Vac(N)-mediated Pt(N) diffusion in tetragonal AlTiN2 (space group I4_1/amd) (an ordered alloy) was studied in PBEsol on r²SCAN geometries (remark: the same calculation in r2SCAN missed its lab check), where its diffusion activation energy at constant vacancy concentration equals 2.61 eV.
Within optB86b-vdW on r²SCAN geometries, Ni migration by the vacancy mechanism in MoN (space group Pnma) (on Mo's site, paired with a vacancy of Mo, axes b < c < a) (remark: the same calculation in r2SCAN missed its lab check; the perfect host can distort, which makes this less sure) is found to have a diffusion activation energy at constant vacancy concentration of 2.08 eV.
Vacancy-assisted nickel migration in tetragonal Al3Ti (space group I4/mmm) (on Al's site, paired with a vacancy of Al) was studied in r²SCAN (remark: this method missed its lab check), where its diffusion activation energy at constant vacancy concentration equals 1.13 eV.
Vacancy-assisted aluminum migration in cubic TaC (space group Fm-3m) (on Ta's site, paired with a vacancy of Ta) was studied in r²SCAN (remark: this method missed its lab check), where its diffusion activation energy at constant vacancy concentration equals 5.07 eV.
Within RPBE on r²SCAN geometries, vacancy-assisted magnesium migration in cubic AlNi (space group Pm-3m) (on Ni's site, paired with a vacancy of Ni) (remark: the same calculation in r2SCAN missed its lab check; an upper bound) is found to have a diffusion activation energy at constant vacancy concentration of 2.36 eV.
Within optB86b-vdW on r²SCAN geometries, vacancy-assisted silver migration in hexagonal WC (space group P-6m2) (on W's site, paired with a vacancy of W) (remark: the same calculation in r2SCAN missed its lab check) is found to have a diffusion activation energy at constant vacancy concentration of 2.86 eV.
Vacancy-assisted silicon migration in cubic HfN (space group Fm-3m) (on N's site, paired with a vacancy of N) was studied in r²SCAN (remark: this method missed its lab check), where its diffusion activation energy at constant vacancy concentration equals 3.29 eV.
Vacancy-assisted manganese migration in cubic ScAl3 (space group Pm-3m) (on Al's site, paired with a vacancy of Al) was studied in optB86b-vdW on r²SCAN geometries (remark: the same calculation in r2SCAN missed its lab check), where its diffusion activation energy at constant vacancy concentration equals 1.33 eV.
W migration by the vacancy mechanism in CuAl2 (space group I4/mcm) (on Al's site, paired with a vacancy of Al) was studied in r²SCAN (remark: this method missed its lab check), where its diffusion activation energy at constant vacancy concentration equals 1.06 eV.
Within optB86b-vdW on r²SCAN geometries, vacancy-assisted ruthenium migration in orthorhombic TiSi2 (space group Fddd) (on Ti's site, paired with a vacancy of Ti, axes a < b < c) (remark: the same calculation in r2SCAN missed its lab check; an upper bound) is found to have a diffusion activation energy at constant vacancy concentration of 3.75 eV.
Vacancy-assisted copper migration in hexagonal NbN (space group P-6m2) (on N's site, paired with a vacancy of N) was studied in RPBE on r²SCAN geometries (remark: the same calculation in r2SCAN missed its lab check), where its diffusion activation energy at constant vacancy concentration equals 1.84 eV.
Within RPBE on r²SCAN geometries, vacancy-assisted cobalt migration in hexagonal ZrB2 (space group P6/mmm) (on Zr's site, paired with a vacancy of Zr) (remark: the same calculation in r2SCAN missed its lab check; may not be converged with the cell's size; an upper bound; a lower path may be missing) is found to have a diffusion activation energy at constant vacancy concentration of 4.16 eV.
Within optB86b-vdW on r²SCAN geometries, vacancy-assisted ruthenium migration in trigonal Ta2C (space group P-3m1) (on Ta's site, paired with a vacancy of Ta) (remark: the same calculation in r2SCAN missed its lab check; a structure wasn't relaxed in its final electronic state) is found to have a diffusion activation energy at constant vacancy concentration of 2.40 eV.
Vacancy-assisted silver migration in cubic TiC (space group Fm-3m) (on Ti's site, paired with a vacancy of Ti) was studied in r²SCAN (remark: this method missed its lab check; a lower path may be missing), where its diffusion activation energy at constant vacancy concentration equals 3.74 eV.
Vacancy-assisted nickel migration in cubic ZrN (space group Fm-3m) (on Zr's site, paired with a vacancy of Zr) was studied in optB86b-vdW on r²SCAN geometries (remark: the same calculation in r2SCAN missed its lab check), where its diffusion activation energy at constant vacancy concentration equals 2.63 eV.
Within optB86b-vdW on r²SCAN geometries, vacancy-assisted tungsten migration in hexagonal AlTa2C (space group P6_3/mmc) (on Al's site, paired with a vacancy of Al) (remark: the same calculation in r2SCAN missed its lab check) is found to have a diffusion activation energy at constant vacancy concentration of 1.37 eV.
Within optB86b-vdW on r²SCAN geometries, vacancy-assisted molybdenum migration in tetragonal WSi2 (space group I4/mmm) (on W's site, paired with a vacancy of W) (remark: the same calculation in r2SCAN missed its lab check; may not be converged with the cell's size; a structure wasn't relaxed in its final electronic state; an upper bound) is found to have a diffusion activation energy at constant vacancy concentration of 6.64 eV.
Vacancy-assisted germanium migration in hexagonal TaSi2 (space group P6_222) (on Si's site, paired with a vacancy of Si) was studied in optB86b-vdW on r²SCAN geometries (remark: the same calculation in r2SCAN missed its lab check), where its diffusion activation energy at constant vacancy concentration equals 0.67 eV.
Within RPBE on r²SCAN geometries, vacancy-assisted tin migration in cubic CoSi2 (space group Fm-3m) (on Si's site, paired with a vacancy of Si) (remark: the same calculation in r2SCAN missed its lab check; a structure wasn't relaxed in its final electronic state) is found to have a diffusion activation energy at constant vacancy concentration of 1.09 eV.
Vacancy-assisted zinc migration in cubic AlRu (space group Pm-3m) (on Ru's site, paired with a vacancy of Ru) was studied in r²SCAN (remark: this method missed its lab check; an upper bound), where its diffusion activation energy at constant vacancy concentration equals 2.13 eV.
Within PBEsol on r²SCAN geometries, vacancy-assisted aluminum migration in cubic NbC (space group Fm-3m) (on Nb's site, paired with a vacancy of Nb) (remark: the same calculation in r2SCAN missed its lab check; the ideal crystal is unstable in this method) is found to have a diffusion activation energy at constant vacancy concentration of 4.95 eV.
Vacancy-assisted ruthenium migration in tetragonal IrO2 (space group P4_2/mnm) (on Ir's site, paired with a vacancy of Ir) was studied in optB86b-vdW on r²SCAN geometries (remark: the same calculation in r2SCAN missed its lab check; a lower path may be missing), where its diffusion activation energy at constant vacancy concentration equals 4.34 eV.
Within RPBE on r²SCAN geometries, vacancy-assisted ruthenium migration in hexagonal VN (space group P-6m2) (on N's site, paired with a vacancy of N) (remark: the same calculation in r2SCAN missed its lab check; an upper bound; a lower path may be missing) is found to have a diffusion activation energy at constant vacancy concentration of 1.97 eV.
Within RPBE on r²SCAN geometries, vacancy-assisted nickel migration in hexagonal TaN (space group P-6m2) (on Ta's site, paired with a vacancy of Ta) (remark: the same calculation in r2SCAN missed its lab check; a lower path may be missing) is found to have a diffusion activation energy at constant vacancy concentration of 2.32 eV.